Relaxed structures from a DFT study of these cases:
- S on C's site with added H near the interface of SiO2 on 4H-SiC(11-20)
- S on C's site near the interface of SiO2 on 4H-SiC(11-20)

They can include metastable forms and reference structures, such as a clean host or a free molecule. Learned potentials proposed many of the starting structures, and made any amorphous part.

A periodic cell (C79H5O57SSi106, charge +2, net moment 1 μB), relaxed in r2SCAN:
248
Lattice="10.6618 0 0 0 10.0772 0 0.455 0.5969 26.1351" pbc="T T T"
C 8.112 2.125 0.507
Si 2.819 0.172 0.602
C 2.837 2.091 0.571
C 4.568 7.092 0.639
Si 6.36 7.638 0.648
C 6.431 9.534 0.62
Si 8.132 0.227 0.702
Si 6.341 2.74 0.749
Si 4.585 5.2 0.69
C 10.067 7.234 0.73
C 1.103 9.526 0.741
Si 1.034 2.648 0.758
C 0.951 4.544 0.762
C 6.351 4.612 0.796
Si 9.938 5.366 0.759
Si 1.192 7.682 0.868
Si 9.038 2.744 2.113
Si 0.144 0.188 2.204
Si 5.467 0.165 2.152
C 5.479 2.053 2.245
Si 3.716 2.684 2.163
C 3.704 4.567 2.221
C 9.045 4.635 2.249
C 7.29 7.122 2.209
Si 3.738 7.727 2.227
Si 9.066 7.786 2.215
C 3.694 9.631 2.179
C 9.034 9.673 2.216
C 0.137 2.071 2.255
Si 1.932 5.178 2.265
Si 7.268 5.239 2.284
C 2.003 7.047 2.355
Si 2.822 0.183 3.722
Si 8.15 0.211 3.738
C 2.816 2.075 3.726
C 8.156 2.103 3.707
Si 6.402 7.748 3.743
C 1.05 9.624 3.749
C 6.38 9.631 3.716
Si 1.035 2.696 3.775
Si 6.374 2.698 3.76
C 1.039 4.577 3.803
C 6.371 4.587 3.798
Si 4.601 5.214 3.755
Si 9.933 5.228 3.78
C 4.634 7.114 3.758
C 9.938 7.129 3.769
Si 1.058 7.735 3.799
Si 0.159 0.184 5.283
Si 5.491 0.183 5.26
C 0.154 2.075 5.316
C 5.49 2.076 5.304
Si 3.712 2.7 5.266
Si 9.043 2.709 5.267
C 3.713 4.589 5.303
C 9.045 4.595 5.316
Si 1.939 5.219 5.313
Si 7.269 5.223 5.31
C 1.948 7.114 5.334
C 7.279 7.119 5.297
Si 3.724 7.74 5.279
Si 9.049 7.75 5.29
C 3.716 9.628 5.272
C 9.041 9.64 5.285
Si 2.828 0.186 6.798
Si 8.159 0.19 6.813
C 2.826 2.08 6.821
C 8.157 2.082 6.826
Si 1.048 2.703 6.839
Si 6.381 2.703 6.829
Si 4.61 5.22 6.828
Si 9.939 5.225 6.835
C 4.616 7.115 6.826
C 9.941 7.121 6.838
Si 1.055 7.745 6.842
Si 6.389 7.745 6.817
C 1.052 9.632 6.835
C 6.384 9.632 6.816
C 1.052 4.591 6.86
C 6.383 4.591 6.855
Si 3.718 2.706 8.346
Si 3.721 7.744 8.331
C 3.722 9.63 8.348
Si 5.499 10.265 8.344
C 0.16 2.082 8.397
C 5.494 2.081 8.386
Si 9.047 2.705 8.36
C 3.723 4.594 8.385
C 9.052 4.593 8.382
Si 1.945 5.221 8.38
Si 7.278 5.223 8.371
C 1.95 7.119 8.391
C 7.277 7.118 8.373
Si 9.052 7.747 8.355
C 9.049 9.633 8.364
Si 0.161 10.267 8.362
C 2.823 2.082 9.887
C 8.161 2.081 9.919
Si 1.046 2.706 9.93
Si 6.387 2.701 9.915
C 1.063 4.593 9.937
C 6.394 4.595 9.931
Si 4.62 5.211 9.909
Si 9.947 5.219 9.901
C 4.624 7.112 9.898
C 9.949 7.114 9.899
Si 1.045 7.748 9.899
Si 6.404 7.753 9.89
C 1.054 9.637 9.917
C 6.393 9.633 9.899
Si 2.82 10.28 9.85
Si 8.174 10.266 9.89
Si 3.621 7.816 11.259
Si 3.705 2.672 11.414
Si 9.053 2.705 11.446
Si 7.295 5.213 11.449
C 7.321 7.117 11.437
Si 9.111 7.75 11.426
C 3.719 9.648 11.395
C 9.071 9.634 11.434
Si 5.506 10.271 11.415
C 5.491 2.079 11.48
C 10.821 2.09 11.512
C 3.727 4.567 11.463
C 9.07 4.592 11.453
Si 1.951 5.212 11.466
C 1.939 7.116 11.466
Si 10.841 10.27 11.461
C 2.783 2.045 12.911
Si 2.808 10.258 12.931
C 8.153 2.066 12.997
Si 6.399 2.684 13.027
C 1.116 4.625 13.047
C 6.422 4.577 13.025
Si 4.608 4.939 13.045
Si 9.982 5.23 12.966
C 9.991 7.115 12.978
Si 1.104 7.752 13.044
Si 6.624 7.843 12.963
C 1.06 9.623 13.018
C 6.42 9.672 12.957
Si 8.199 10.262 12.963
Si 1.057 2.726 13.066
S 4.58 7.133 13.131
C 3.883 9.643 14.296
Si 3.602 2.53 14.465
Si 9.033 2.726 14.464
C 9.072 4.613 14.492
Si 7.326 5.284 14.516
C 7.34 7.165 14.521
Si 9.113 7.706 14.502
C 9.067 9.558 14.46
Si 10.784 10.21 14.546
Si 5.568 10.268 14.531
C 10.78 2.03 14.615
C 5.422 2.063 14.567
C 3.74 4.44 14.63
Si 2.011 5.298 14.603
C 1.975 7.189 14.656
Si 3.482 8.139 15.17
H 8.581 9.946 15.363
H 2.929 1.976 15.658
O 0.995 4.974 15.826
O 9.808 6.923 15.815
O 6.286 9.492 15.805
O 5.551 2.684 15.89
O 6.424 5.048 15.859
Si 10.061 5.279 15.938
O 0.607 9.465 15.924
O 8.495 2.324 15.974
O 0.381 2.408 16.028
Si 5.017 4.249 16.033
O 4.869 7.324 16.008
Si 6.537 7.894 16.013
Si 1.353 8.066 16.287
O 2.886 8.606 16.613
H 4.546 7.2 16.924
Si 9.721 2.772 16.983
O 9.621 4.404 17.233
O 4.342 4.644 17.43
O 7.146 7.499 17.434
O 0.979 7.251 17.625
O 9.72 2.034 18.379
Si 4.432 4.303 19.028
Si 7.08 8.104 18.983
O 5.571 8.705 18.967
O 8.371 9.073 19.097
Si 1.379 7.693 19.152
O 2.963 8.017 19.225
O 3.895 2.825 19.282
O 5.989 4.407 19.411
O 0.407 8.951 19.434
O 3.724 10.409 19.543
O 3.544 5.374 19.82
Si 4.183 8.908 19.797
Si 9.281 2.169 19.94
O 7.727 2.551 20.022
Si 9.642 9.297 20.113
Si 3.257 1.688 20.226
O 1.167 6.461 20.172
O 7.213 7.08 20.198
O 1.656 1.885 20.266
O 9.567 0.741 20.599
Si 6.812 3.721 20.636
O 10.17 3.233 20.754
Si 2.37 5.652 20.915
Si 0.972 2.885 21.345
O 7.71 4.847 21.342
O 4.454 8.56 21.344
O 9.573 8.406 21.431
O 1.8 4.264 21.462
Si 7.163 6.326 21.642
O 5.769 3.195 21.717
O 3.7 1.715 21.773
O 3.005 6.504 22.131
O 5.629 6.339 22.155
Si 4.373 7.329 22.401
Si 4.966 2.17 22.653
O 0.982 2.208 22.822
O 8.079 6.946 22.814
Si 8.923 8.322 22.897
O 5.869 0.894 22.988
O 7.92 9.534 23.201
Si 7.155 0.666 23.94
O 8.052 2.022 23.911
O 4.435 7.923 23.892
O 4.518 2.895 24.009
O 10.041 3.751 24.031
O 10.126 8.271 23.977
Si 0.85 3.096 24.171
O 2.212 3.994 24.331
O 7.597 4.562 24.423
Si 8.639 3.296 24.725
Si 3.638 3.669 25.103
Si 3.978 8.368 25.366
Si 10.317 8.992 25.403
O 6.461 10.507 25.408
O 4.323 5.099 25.508
Si 7.787 5.802 25.484
O 7.473 7.43 25.46
O 0.988 9.961 25.514
O 3.882 10.005 25.463
O 9.166 10.129 25.52
O 0.751 2.447 25.654
H 6.016 2.903 25.726
O 9.397 5.657 25.658
O 2.494 7.75 25.689
H 1.932 5.534 26.024

A periodic cell (C79H5O57SSi106, charge +2, net moment 1 μB), relaxed in r2SCAN:
248
Lattice="10.6618 0 0 0 10.0772 0 0.455 0.5969 26.1351" pbc="T T T"
C 8.113 2.127 0.508
Si 2.819 0.173 0.6
C 2.839 2.093 0.573
C 4.568 7.094 0.637
Si 6.36 7.64 0.647
C 6.432 9.536 0.619
Si 8.134 0.229 0.701
Si 4.585 5.202 0.691
C 10.066 7.235 0.726
C 1.101 9.527 0.737
Si 1.036 2.652 0.762
Si 6.343 2.742 0.751
C 0.952 4.547 0.764
C 6.352 4.613 0.798
Si 9.939 5.367 0.76
Si 1.191 7.684 0.866
Si 9.04 2.747 2.115
Si 0.145 0.19 2.203
Si 5.467 0.168 2.152
C 5.481 2.056 2.247
Si 3.718 2.687 2.164
C 3.705 4.57 2.222
C 7.29 7.126 2.209
Si 3.738 7.731 2.224
Si 9.066 7.789 2.213
C 3.694 9.634 2.178
C 9.035 9.676 2.216
C 0.139 2.074 2.258
C 9.046 4.638 2.251
Si 1.933 5.181 2.266
Si 7.269 5.242 2.286
C 2.003 7.051 2.355
Si 2.823 0.187 3.722
Si 8.152 0.215 3.738
C 2.818 2.079 3.728
C 8.157 2.107 3.709
Si 6.402 7.752 3.743
C 1.052 9.628 3.749
C 6.381 9.635 3.716
Si 1.036 2.701 3.778
Si 6.376 2.702 3.762
C 1.041 4.582 3.806
C 6.373 4.592 3.801
Si 4.602 5.219 3.756
Si 9.934 5.232 3.782
C 4.635 7.118 3.756
C 9.939 7.133 3.769
Si 1.058 7.739 3.8
Si 0.161 0.19 5.285
Si 5.493 0.189 5.262
C 0.157 2.08 5.319
C 5.492 2.081 5.306
Si 3.714 2.705 5.268
Si 9.046 2.714 5.27
C 3.715 4.594 5.306
C 9.046 4.601 5.32
Si 1.941 5.225 5.316
Si 7.271 5.229 5.314
C 1.949 7.12 5.335
C 7.281 7.125 5.298
Si 3.725 7.746 5.276
Si 9.051 7.755 5.292
C 3.717 9.634 5.272
C 9.043 9.646 5.287
Si 2.83 0.192 6.8
Si 8.161 0.196 6.815
C 2.829 2.086 6.823
C 8.159 2.089 6.829
Si 1.05 2.709 6.842
Si 6.384 2.709 6.832
Si 4.611 5.227 6.83
Si 9.941 5.232 6.839
C 4.618 7.121 6.821
C 9.943 7.128 6.841
Si 1.057 7.751 6.844
Si 6.391 7.751 6.818
C 1.054 9.639 6.837
C 6.386 9.638 6.819
C 1.054 4.598 6.864
C 6.385 4.598 6.862
Si 5.501 0.194 8.347
Si 3.72 2.712 8.348
Si 3.725 7.751 8.325
C 3.724 9.638 8.349
Si 0.164 0.197 8.366
C 0.163 2.09 8.401
C 5.497 2.089 8.388
Si 9.05 2.712 8.364
C 3.726 4.6 8.388
C 9.055 4.6 8.388
Si 1.948 5.23 8.385
Si 7.282 5.232 8.379
C 1.952 7.127 8.394
C 7.281 7.126 8.375
Si 9.055 7.754 8.359
C 9.052 9.641 8.367
C 2.825 2.091 9.889
C 8.165 2.09 9.924
Si 1.049 2.715 9.934
Si 6.39 2.708 9.916
C 1.066 4.602 9.944
C 6.397 4.603 9.948
Si 4.622 5.222 9.912
Si 9.951 5.23 9.906
C 4.627 7.12 9.881
C 9.952 7.124 9.905
Si 1.048 7.757 9.906
Si 6.407 7.76 9.892
C 1.056 9.647 9.921
C 6.396 9.641 9.904
Si 2.823 10.287 9.855
Si 8.177 10.272 9.895
Si 3.629 7.822 11.246
Si 3.706 2.68 11.415
Si 9.057 2.714 11.449
C 7.328 7.128 11.444
Si 9.12 7.761 11.438
C 9.075 9.644 11.439
C 3.72 9.657 11.397
Si 5.506 10.275 11.422
C 5.493 2.088 11.476
C 10.825 2.102 11.518
C 3.732 4.572 11.468
C 9.075 4.603 11.464
Si 1.956 5.227 11.473
Si 7.304 5.229 11.462
C 1.942 7.128 11.471
Si 10.846 10.278 11.469
C 2.784 2.051 12.913
Si 2.818 10.255 12.948
C 8.152 2.075 13
Si 6.397 2.681 13.018
Si 4.607 4.973 13.044
Si 9.999 5.25 12.969
C 10.001 7.131 12.996
Si 6.614 7.849 12.968
C 1.063 9.637 13.026
C 6.419 9.681 12.967
Si 8.197 10.267 12.967
Si 1.061 2.74 13.07
C 1.127 4.642 13.059
C 6.418 4.581 13.074
S 4.573 7.146 13.078
Si 1.125 7.768 13.07
C 3.883 9.639 14.312
C 5.422 2.078 14.55
Si 3.603 2.537 14.455
Si 9.036 2.731 14.463
C 9.087 4.621 14.499
Si 7.381 5.326 14.485
C 7.334 7.179 14.537
Si 9.107 7.723 14.52
C 9.062 9.573 14.464
Si 5.561 10.276 14.549
C 10.782 2.044 14.617
C 3.742 4.463 14.63
Si 2.014 5.343 14.62
Si 10.782 10.221 14.552
C 2.005 7.221 14.684
Si 3.555 8.135 15.265
H 8.57 9.956 15.366
H 2.956 2.013 15.678
O 5.638 2.775 15.82
O 1.003 4.984 15.84
O 9.778 6.926 15.834
O 4.875 7.316 15.836
O 6.295 9.532 15.834
Si 10.076 5.3 15.948
O 0.587 9.485 15.936
O 8.497 2.341 15.977
O 0.384 2.427 16.029
Si 4.936 4.248 16.044
O 6.495 5.048 16.003
Si 6.389 7.907 15.997
Si 1.394 8.12 16.298
O 2.89 8.703 16.64
H 6.744 5.615 16.776
Si 9.725 2.786 16.983
O 9.606 4.421 17.232
O 7.04 7.38 17.403
O 4.324 4.602 17.455
O 0.997 7.264 17.608
O 9.726 2.05 18.377
Si 7.056 8.047 18.952
O 5.602 8.752 18.976
O 8.398 8.954 19.019
Si 4.42 4.279 19.06
Si 1.396 7.677 19.141
O 2.977 7.985 19.242
O 3.898 2.796 19.303
O 5.992 4.397 19.394
O 0.422 8.932 19.439
O 3.697 10.385 19.55
Si 4.195 8.891 19.784
Si 9.263 2.138 19.934
O 3.54 5.341 19.858
O 7.712 2.54 20.007
O 1.159 6.437 20.149
Si 9.629 9.239 20.072
Si 3.244 1.661 20.242
O 7.171 7.034 20.181
O 1.645 1.878 20.277
O 9.503 0.685 20.543
Si 6.805 3.708 20.632
O 10.142 3.179 20.785
Si 2.347 5.641 20.926
O 7.696 4.83 21.349
O 4.47 8.54 21.334
Si 0.956 2.867 21.362
O 9.548 8.374 21.409
O 1.76 4.261 21.478
Si 7.137 6.309 21.642
O 5.742 3.185 21.695
O 3.686 1.69 21.789
O 2.98 6.508 22.134
O 5.606 6.311 22.161
Si 4.36 7.32 22.397
Si 4.957 2.162 22.654
O 0.983 2.19 22.838
O 8.051 6.947 22.807
Si 8.911 8.316 22.883
O 5.874 0.897 22.987
O 7.922 9.538 23.191
Si 7.159 0.667 23.938
O 8.055 2.024 23.911
O 4.427 7.921 23.886
O 4.52 2.898 24.007
O 10.044 3.751 24.033
O 10.115 8.269 23.966
Si 0.85 3.091 24.178
O 2.212 3.991 24.333
O 7.599 4.564 24.424
Si 8.641 3.297 24.726
Si 3.64 3.669 25.104
Si 3.977 8.368 25.362
Si 10.313 8.99 25.394
O 6.463 10.506 25.405
O 4.325 5.099 25.509
Si 7.788 5.803 25.486
O 7.475 7.431 25.46
O 0.985 9.961 25.509
O 3.882 10.006 25.461
O 9.164 10.129 25.517
O 0.75 2.448 25.663
H 6.017 2.904 25.728
O 9.398 5.656 25.659
O 2.493 7.75 25.688
H 1.934 5.536 26.026

A periodic cell (C79H5O57SSi106, charge +2, net moment 1 μB), relaxed in r2SCAN:
248
Lattice="10.6618 0 0 0 10.0772 0 0.455 0.5969 26.1351" pbc="T T T"
C 8.114 2.129 0.509
Si 2.82 0.178 0.604
C 2.84 2.096 0.573
C 4.569 7.097 0.635
Si 6.362 7.642 0.648
C 6.433 9.538 0.62
Si 8.135 0.231 0.703
Si 4.586 5.206 0.69
C 10.069 7.238 0.729
C 1.104 9.531 0.742
Si 1.037 2.654 0.76
Si 6.344 2.744 0.751
C 0.953 4.549 0.763
C 6.353 4.616 0.797
Si 9.94 5.37 0.76
Si 1.194 7.687 0.868
Si 9.04 2.749 2.114
Si 0.146 0.192 2.205
Si 5.468 0.169 2.152
C 5.481 2.057 2.247
Si 3.718 2.689 2.164
C 3.706 4.572 2.221
C 7.291 7.127 2.209
Si 3.74 7.732 2.225
Si 9.067 7.79 2.215
C 3.695 9.636 2.179
C 9.036 9.677 2.217
C 0.139 2.076 2.256
C 9.047 4.639 2.25
Si 1.933 5.183 2.266
Si 7.269 5.243 2.284
C 2.005 7.052 2.355
Si 2.824 0.188 3.723
Si 8.152 0.216 3.739
C 2.818 2.08 3.727
C 8.157 2.108 3.709
Si 6.403 7.752 3.743
C 6.382 9.635 3.717
Si 1.036 2.701 3.776
Si 6.376 2.703 3.761
C 1.041 4.582 3.804
C 6.373 4.592 3.798
Si 4.602 5.219 3.755
Si 9.934 5.232 3.782
C 4.636 7.118 3.756
C 9.939 7.134 3.77
Si 1.059 7.74 3.8
C 1.052 9.629 3.75
Si 0.161 0.189 5.285
Si 5.492 0.188 5.262
C 0.156 2.079 5.317
C 5.491 2.08 5.305
Si 3.713 2.704 5.267
Si 9.045 2.714 5.269
C 3.715 4.593 5.303
C 9.046 4.6 5.318
Si 1.94 5.224 5.314
Si 7.271 5.228 5.311
C 1.949 7.119 5.335
C 7.281 7.124 5.298
Si 3.725 7.745 5.276
Si 9.051 7.754 5.292
C 3.717 9.633 5.273
C 9.042 9.645 5.287
Si 2.829 0.191 6.8
Si 8.16 0.194 6.816
C 2.827 2.084 6.822
C 8.158 2.087 6.828
Si 1.049 2.708 6.841
Si 6.383 2.707 6.83
Si 4.61 5.225 6.827
Si 9.94 5.229 6.837
C 4.617 7.119 6.821
C 9.943 7.126 6.841
Si 1.056 7.749 6.844
Si 6.39 7.749 6.817
C 1.053 9.637 6.838
C 6.385 9.636 6.82
C 1.053 4.596 6.862
C 6.384 4.596 6.856
Si 5.499 0.192 8.347
Si 3.718 2.71 8.347
Si 3.723 7.747 8.325
C 3.723 9.634 8.349
Si 0.162 0.194 8.365
C 0.161 2.087 8.399
C 5.495 2.085 8.387
Si 9.048 2.71 8.362
C 3.723 4.597 8.384
C 9.053 4.598 8.385
Si 1.946 5.226 8.383
Si 7.28 5.228 8.372
C 1.951 7.124 8.394
C 7.279 7.123 8.373
Si 9.054 7.751 8.359
C 9.05 9.638 8.367
C 2.823 2.086 9.888
C 8.163 2.086 9.922
Si 1.047 2.711 9.932
Si 6.388 2.706 9.915
C 1.063 4.598 9.94
C 6.395 4.599 9.934
Si 4.619 5.216 9.907
Si 9.949 5.225 9.904
C 4.625 7.116 9.882
C 9.95 7.12 9.904
Si 1.046 7.752 9.905
Si 6.405 7.754 9.89
C 1.054 9.642 9.921
C 6.395 9.636 9.907
Si 2.82 10.284 9.853
Si 8.176 10.27 9.895
Si 3.625 7.816 11.247
Si 3.702 2.676 11.415
Si 9.056 2.712 11.448
Si 7.298 5.22 11.45
C 7.326 7.123 11.439
Si 9.117 7.754 11.437
C 9.071 9.638 11.44
C 3.717 9.651 11.398
Si 5.5 10.273 11.417
C 5.49 2.081 11.48
C 10.824 2.097 11.516
C 3.726 4.568 11.46
C 9.072 4.599 11.458
Si 1.951 5.22 11.471
C 1.939 7.122 11.471
Si 10.843 10.274 11.467
C 2.784 2.047 12.916
Si 2.806 10.255 12.941
C 8.152 2.07 12.999
Si 6.402 2.693 13.014
C 6.419 4.58 13.027
Si 4.604 4.956 13.039
Si 9.987 5.239 12.973
C 9.997 7.123 12.995
Si 6.609 7.831 12.964
C 1.058 9.629 13.025
C 6.423 9.668 12.977
Si 8.203 10.266 12.969
Si 1.059 2.737 13.07
C 1.12 4.637 13.056
S 4.57 7.138 13.082
Si 1.119 7.758 13.068
C 3.872 9.626 14.308
Si 3.596 2.554 14.465
Si 9.033 2.729 14.465
C 9.071 4.613 14.497
Si 7.332 5.286 14.505
C 7.342 7.169 14.515
Si 9.11 7.711 14.52
C 9.06 9.564 14.464
Si 10.78 10.219 14.549
Si 5.521 10.298 14.478
C 10.78 2.038 14.615
C 5.424 2.086 14.562
C 3.742 4.455 14.628
Si 2.014 5.326 14.62
C 1.996 7.212 14.683
Si 3.539 8.119 15.254
H 8.586 9.954 15.372
H 2.946 1.993 15.669
O 0.989 4.98 15.832
O 9.779 6.92 15.835
O 5.594 2.727 15.865
O 6.42 5.111 15.869
Si 10.058 5.286 15.947
O 4.846 7.308 15.861
O 0.579 9.483 15.935
O 6.265 9.501 15.89
O 8.498 2.317 15.978
O 0.384 2.414 16.027
Si 5.01 4.288 16.031
Si 6.409 7.642 16.03
Si 1.385 8.119 16.296
O 2.885 8.713 16.624
H 6.088 9.925 16.753
Si 9.726 2.774 16.985
O 9.618 4.402 17.237
O 4.328 4.594 17.434
O 7.106 7.449 17.45
O 1.002 7.28 17.618
O 9.721 2.029 18.377
O 5.634 8.829 18.948
Si 4.436 4.294 19.03
Si 7.084 8.084 18.986
Si 1.419 7.699 19.144
O 8.418 9 19.061
O 3.004 8.006 19.228
O 3.919 2.808 19.299
O 5.997 4.406 19.405
O 0.451 8.958 19.453
O 3.713 10.402 19.56
O 3.551 5.351 19.839
Si 4.219 8.91 19.781
Si 9.277 2.154 19.938
O 7.724 2.546 20.015
Si 9.665 9.27 20.101
Si 3.259 1.686 20.242
O 1.182 6.462 20.153
O 7.149 7.091 20.226
O 1.66 1.897 20.272
O 9.543 0.715 20.578
Si 6.815 3.721 20.631
O 10.161 3.213 20.763
Si 2.371 5.653 20.915
O 7.713 4.849 21.335
O 4.523 8.527 21.314
Si 0.968 2.889 21.353
O 9.575 8.386 21.423
O 1.778 4.277 21.475
O 5.773 3.193 21.714
Si 7.15 6.317 21.663
O 3.7 1.712 21.79
O 3.003 6.52 22.124
O 5.626 6.305 22.203
Si 4.382 7.324 22.399
Si 4.973 2.172 22.658
O 0.984 2.207 22.827
O 8.078 6.946 22.82
Si 8.928 8.321 22.892
O 5.877 0.897 22.989
O 7.93 9.538 23.194
Si 7.164 0.667 23.939
O 8.059 2.025 23.912
O 4.427 7.945 23.88
O 4.529 2.902 24.013
O 10.045 3.756 24.034
O 10.129 8.275 23.974
Si 0.853 3.099 24.174
O 2.217 3.995 24.331
O 7.601 4.565 24.424
Si 8.644 3.299 24.727
Si 3.643 3.673 25.104
Si 3.979 8.376 25.361
Si 10.319 8.996 25.402
O 6.466 10.507 25.406
O 4.325 5.105 25.509
Si 7.789 5.806 25.484
O 7.476 7.434 25.46
O 0.989 9.966 25.515
O 3.884 10.013 25.464
O 9.167 10.131 25.52
O 0.754 2.451 25.658
H 6.019 2.905 25.728
O 9.399 5.661 25.659
O 2.496 7.756 25.688
H 1.934 5.539 26.025

A periodic cell (C79H5O57SSi106, charge +1), relaxed in r2SCAN:
248
Lattice="10.6618 0 0 0 10.0772 0 0.455 0.5969 26.1351" pbc="T T T"
C 8.112 2.123 0.508
Si 2.821 0.168 0.601
C 2.839 2.088 0.569
C 4.57 7.089 0.637
C 6.432 9.532 0.625
Si 8.134 0.225 0.706
Si 4.586 5.198 0.691
C 10.068 7.231 0.728
Si 6.361 7.636 0.65
C 1.103 9.523 0.739
Si 1.036 2.645 0.758
Si 6.342 2.738 0.752
C 0.952 4.542 0.761
C 6.353 4.61 0.797
Si 9.939 5.363 0.761
Si 1.193 7.679 0.869
Si 9.04 2.742 2.116
Si 0.147 0.184 2.206
Si 5.469 0.162 2.157
C 5.481 2.05 2.245
Si 3.718 2.681 2.164
C 3.706 4.564 2.219
C 9.048 4.632 2.248
C 7.292 7.12 2.208
Si 3.741 7.725 2.227
Si 9.068 7.783 2.217
C 3.696 9.628 2.176
C 9.037 9.67 2.216
C 0.14 2.068 2.253
Si 1.934 5.175 2.266
Si 7.27 5.237 2.286
C 2.006 7.045 2.353
Si 2.826 0.18 3.724
Si 8.154 0.208 3.742
C 2.819 2.072 3.724
C 8.159 2.101 3.706
Si 6.405 7.745 3.746
C 1.054 9.622 3.746
C 6.384 9.628 3.716
Si 1.038 2.693 3.777
Si 6.377 2.696 3.763
C 1.043 4.575 3.801
C 6.375 4.585 3.796
Si 4.604 5.212 3.757
Si 9.936 5.225 3.783
C 4.638 7.111 3.754
C 9.942 7.127 3.766
Si 1.062 7.732 3.802
Si 0.164 0.182 5.287
Si 5.495 0.181 5.265
C 0.159 2.072 5.314
C 5.494 2.074 5.302
Si 3.716 2.697 5.269
Si 9.048 2.707 5.271
C 3.718 4.587 5.3
C 9.049 4.593 5.314
Si 1.944 5.216 5.316
Si 7.274 5.221 5.313
C 1.953 7.112 5.33
C 7.284 7.117 5.294
Si 3.729 7.738 5.281
Si 9.055 7.747 5.293
C 3.72 9.626 5.267
C 9.046 9.638 5.283
Si 2.835 0.183 6.803
Si 8.165 0.187 6.818
C 2.832 2.078 6.817
C 8.162 2.08 6.824
Si 1.053 2.7 6.844
Si 6.386 2.7 6.834
Si 4.615 5.218 6.83
Si 9.945 5.222 6.839
C 4.621 7.113 6.82
C 9.947 7.119 6.835
Si 1.062 7.742 6.846
Si 6.395 7.743 6.82
C 1.057 9.63 6.832
C 6.389 9.63 6.814
C 1.058 4.589 6.857
C 6.389 4.589 6.852
Si 3.73 7.743 8.335
C 3.728 9.629 8.34
Si 5.505 10.262 8.35
C 0.167 2.08 8.395
C 5.501 2.079 8.383
Si 3.724 2.702 8.351
Si 9.054 2.703 8.365
C 3.73 4.591 8.379
C 9.059 4.591 8.378
Si 1.953 5.219 8.384
Si 7.285 5.221 8.375
C 1.957 7.117 8.387
C 7.284 7.117 8.368
Si 9.059 7.745 8.358
C 9.056 9.632 8.361
Si 0.169 10.264 8.368
C 2.831 2.078 9.882
C 8.169 2.08 9.916
Si 1.057 2.702 9.935
Si 6.393 2.699 9.922
C 1.072 4.591 9.932
C 6.403 4.593 9.927
Si 4.627 5.211 9.911
Si 9.957 5.218 9.903
C 4.63 7.111 9.889
C 9.958 7.113 9.893
Si 1.056 7.747 9.905
Si 6.409 7.752 9.893
C 1.063 9.636 9.912
C 6.4 9.633 9.895
Si 2.832 10.273 9.861
Si 8.181 10.263 9.897
Si 3.639 7.818 11.271
Si 3.711 2.667 11.42
Si 9.065 2.702 11.449
C 3.737 4.56 11.45
C 9.08 4.59 11.448
C 7.33 7.119 11.431
Si 9.117 7.752 11.426
C 3.721 9.649 11.389
C 9.084 9.634 11.43
Si 5.508 10.264 11.425
C 5.501 2.077 11.476
C 10.832 2.09 11.509
Si 1.965 5.213 11.467
Si 7.306 5.216 11.45
C 1.948 7.115 11.46
Si 10.857 10.266 11.469
C 2.793 2.042 12.904
C 8.165 2.062 12.993
Si 6.409 2.683 13.029
C 1.128 4.628 13.044
C 6.441 4.574 13.016
Si 4.627 4.951 13.028
Si 9.996 5.231 12.962
C 9.998 7.114 12.969
Si 1.116 7.757 13.047
Si 6.613 7.848 12.958
C 1.074 9.622 13.013
C 6.427 9.675 12.958
Si 2.85 10.238 12.983
Si 8.199 10.255 12.965
Si 1.08 2.723 13.067
S 4.584 7.118 13.116
C 3.828 9.725 14.384
Si 3.611 2.514 14.467
Si 9.047 2.719 14.458
C 9.084 4.609 14.486
Si 7.334 5.289 14.509
C 7.348 7.167 14.512
Si 9.117 7.708 14.49
C 9.084 9.557 14.457
Si 5.5 10.261 14.529
C 10.795 2.022 14.616
C 5.436 2.071 14.552
C 3.76 4.449 14.607
Si 2.042 5.316 14.596
Si 10.81 10.195 14.552
C 1.981 7.206 14.657
Si 3.45 8.258 15.209
H 8.586 9.939 15.356
H 2.914 2.085 15.688
O 1.014 4.975 15.815
O 9.821 6.92 15.802
O 6.302 9.508 15.787
O 5.569 2.693 15.884
O 6.433 5.058 15.855
Si 10.08 5.276 15.923
O 0.616 9.438 15.934
O 8.508 2.326 15.974
O 0.395 2.406 16.029
Si 5.023 4.253 16.005
O 4.869 7.36 15.983
Si 6.524 7.913 15.991
Si 1.324 8.012 16.301
O 2.851 8.481 16.715
H 4.537 7.187 16.885
Si 9.736 2.776 16.973
O 9.642 4.407 17.227
O 4.347 4.646 17.413
O 7.137 7.516 17.422
O 0.899 7.221 17.655
O 9.733 2.045 18.377
Si 4.411 4.316 19.004
Si 7.045 8.104 18.964
O 5.521 8.665 18.966
O 8.31 9.107 19.113
Si 1.316 7.684 19.163
O 3.89 2.833 19.28
O 2.892 8.024 19.301
O 5.96 4.434 19.427
O 0.353 8.953 19.436
O 3.719 10.413 19.541
O 3.5 5.377 19.79
Si 4.144 8.902 19.801
Si 9.274 2.185 19.925
O 7.721 2.58 19.994
Si 9.594 9.315 20.111
Si 3.252 1.694 20.216
O 1.114 6.454 20.197
O 7.208 7.082 20.185
O 1.65 1.888 20.265
O 9.536 0.759 20.602
Si 6.801 3.734 20.625
O 10.164 3.239 20.758
Si 2.345 5.657 20.903
Si 0.966 2.888 21.342
O 7.701 4.854 21.34
O 9.539 8.426 21.434
O 4.442 8.576 21.354
O 1.797 4.264 21.469
Si 7.152 6.334 21.627
O 5.782 3.186 21.719
O 3.695 1.723 21.766
O 5.617 6.344 22.141
O 2.996 6.505 22.117
Si 4.361 7.333 22.391
Si 4.96 2.172 22.647
O 0.979 2.208 22.82
O 8.062 6.948 22.811
Si 8.903 8.324 22.901
O 5.854 0.893 22.998
O 7.9 9.531 23.22
Si 7.141 0.67 23.948
O 8.044 2.022 23.914
O 4.427 7.912 23.89
O 4.515 2.901 24.003
O 10.038 3.746 24.033
O 10.113 8.27 23.976
Si 0.849 3.094 24.169
O 2.209 3.994 24.331
O 7.599 4.562 24.424
Si 8.637 3.293 24.728
Si 3.637 3.668 25.103
Si 3.978 8.362 25.364
Si 10.315 8.989 25.403
O 6.455 10.514 25.418
O 4.324 5.098 25.508
Si 7.789 5.8 25.485
O 7.475 7.428 25.461
O 0.988 9.957 25.51
O 3.88 9.999 25.459
O 9.167 10.128 25.522
O 0.753 2.444 25.652
H 6.017 2.906 25.726
O 9.399 5.656 25.657
O 2.493 7.745 25.688
H 1.933 5.532 26.024
